Calculated properties

GGA-PBEsol gives a neutral S vacancy (next to 4 Zn) in MgHgZn3S5 (space group Cm) (30-atom cell) an avg. 1NN radial relaxation around the defect (+ outward, − inward) of -0.203 Å and a max. displacement of host atoms of 0.596 Å.

MACE-MPA-0 (machine-learned potential) gives tetragonal Al$_2$AsPO$_8$ (space group I$\bar{4}$, #82) a formation enthalpy of -2.50 eV/atom.

GGA-PBEsol gives Mg on the Al site (Mg$_{\mathrm{Al}}$) in zinc-blende AlP (space group F$\bar{4}$3m, #216) (1 of 16 replaced) a substitution energy E$_{sub}$ of 1.27 eV.

LAK predicts that the (11-20) surface of Sn2SeTe (space group R-3m) (8.7 Å film) (remark: doubtful: it includes the strain energy of another functional's geometry) has a surface energy γ of 0.02 J/m².

AM05 gives Bi on the Si site (Bi$_{\mathrm{Si}}$) (site 2 of 2) in tetragonal HfZrSi$_2$O$_8$ (space group I$\bar{4}$m2, #119) (1 of 6 replaced) a M$_{tot}$ per cell of 1 Bohr magnetons and a maximum site-projected spin moment of 0.266 Bohr magnetons.

LDA gives the (11-20) surface of CdZn2Te3 (space group P3m1) (4.3 Å film) a surface energy γ of 0.33 J/m².

r2SCAN+rVV10 predicts that an isolated sheet of CrTaTe4 (space group Pmn21) (1L) has a DOS within ~0.2 eV of E$_F$ of 0.182 states/eV per atom, a degree of spin polarisation around E$_F$ of -39.65 % and a maximum site-projected spin moment of 3.085 Bohr magnetons.

GGA-PBEsol predicts that the neutral Pd vacancy (V$_{\mathrm{Pd}}$) (next to 9 Pd and 3 Pt) in rhombohedral PtPd$_4$ (space group R$\bar{3}$m, #166) (supercell size: 35 atoms, chemical potential limit: Pd-rich) has a defect formation energy of 1.26 eV.

GGA-PBEsol predicts that the (110) surface of YAl2N3 (space group Cmc21) (5.0 Å film) has an average nearest-neighbor distance of 1.898 Å, a film thickness t from the outermost nuclear positions of 3.826 Å and a minimum interatomic distance of 1.832 Å.

LDA gives a hexagonal CoFe(11$\bar{2}$0) slab (space group P$\bar{6}$m2, #187) (6.1 Å slab) (remark: doubtful) a DOS within ~0.2 eV of E$_F$ of 2.580 states/eV per atom.

GGA-PBE predicts that a neutral H self-interstitial (H$_{\mathrm{i}}$) in fluorite-type LuH$_2$ (periodic cell with 24 atoms) has a DOS within ~0.4 eV of E$_F$ of 0.176 states/eV per atom.

GGA-PBEsol predicts that ordered Cd0.25Hg0.75Se0.125S0.125Te0.75 (space group R3m) has a V/N of 32.6 Å3/atom.

PET-OMAD-S (machine-learned potential) predicts that triclinic Sr$_3$CaZn$_2$W$_2$O$_{12}$ (space group P1, #1) has a bulk elastic modulus of 143 GPa.

GGA-PBE gives cubic CoAu$_3$ (space group Pm$\bar{3}$m, #221) (remark: not the ground state) a ν$_H$ of 0.440, a longitudinal sound velocity v$_l$ (polycrystalline) of 3.139 km s⁻¹, an isotropic aggregate V$_S$ of 1.030 km s⁻¹ and an elastic Debye temperature θ$_D$ of 136.6 K.

LDA gives trigonal Cu$_5$Au$_4$Zn$_3$ (space group P321, #150) a V/N of 13.6 Å3/atom.

PBE0@PBE gives the (110) surface of HfS2 (space group I-42d) (7.8 Å film) (remark: doubtful: the cells may differ in a second way, such as a distortion that only some of them made, so their differences needn't come from the stated change) a computed minimum direct band gap of 3.601 eV.